According to r²SCAN, a Zn atom (bonded to 4 O; 3.74 Å from the defect) at an O vacancy (charge +2; the missing O was bonded to 1 In and 2 Zn; nearest metals Zn at 1.9 Å, Zn at 2.3 Å, In at 2.4 Å, Zn at 3.3 Å and In at 3.3 Å) in InGaZnO4 (amorphous, quench rate = 270 K/ps) (remark: such values missed their lab check; a learned potential made the glass) has a quadrupole coupling C_Q of ⁶⁷Zn of -21.2 MHz and a field-gradient asymmetry η of 0.56.